{"compound": "monoclinic O3SnZn", "space_group": "C2/m, #12", "system": "(001) slab, film 12.0 angstroms in thickness", "method": "PBE", "electron affinity [eV]": 6.1}
{"compound": "HfZrSSe3", "space_group": "Pm", "system": "sheet, 1 layer", "method": "PBE+D3(BJ)", "electron affinity [eV]": 5.1}
{"compound": "rhombohedral BiSbTe3", "space_group": "R3m, #160", "system": "atomically thin sheet, N = 3 layers", "method": "rev-vdW-DF2", "remark": "doubtful", "electron affinity [eV]": 4.7}
{"compound": "rhombohedral AlBi2O6Ti", "space_group": "R-3, #148", "system": "(11-20) slab, film 5.5 angstroms in thickness", "method": "PBEsol", "electron affinity [eV]": 3.5}
{"compound": "rhombohedral Ga4InSb5", "space_group": "R3m, #160", "system": "(11-20) slab, film 4.4 angstroms in thickness", "method": "PBEsol", "electron affinity [eV]": 3.9}
{"compound": "hexagonal InN", "system": "(10-10) slab, film 9.3 angstroms in thickness", "expt.": "InN (P63mc): electron affinity = 5.7 eV", "method": "PBE", "electron affinity [eV]": 4.8}
{"compound": "PbS", "system": "thin (001)-oriented layer, approximately 12 Å thick, with Sn on the outermost Pb sites", "method": "rVV10", "electron affinity [eV]": 3.7}
{"compound": "hexagonal AgLi2P", "space_group": "P6_3/mmc, #194", "system": "(0001) slab, film 3.8 angstroms in thickness", "method": "r2SCAN", "electron affinity [eV]": 1.6}